| formula | system | theory | remark | QCC C_Q for In-115 [MHz] |
|---|---|---|---|---|
| non-crystalline InGaZnO$_4$ | In atom (bonded to 5 O; to 6 O without the defect; 2.21 Å from the defect) at an O vacancy (charge 0; the missing O was bonded to 2 In and 1 Ga; nearest metals In at 1.4 Å, Ga at 1.7 Å, In at 2.2 Å, Ga at 3.7 Å and Ga at 3.7 Å) | HSE06 on r²SCAN geometries | such values missed their lab check, which had only other elements; a learned potential made the glass | -323 |